Simulation summary

We ran r²SCAN on the Zn-H pair (Zn_Ga–H_i) in zincblende gallium antimonide (charge 0, C3v symmetry, atom: the defect's H, with 1 Sb and 1 Zn as neighbours) and found that its ∠Sb–H–Zn is 178 deg.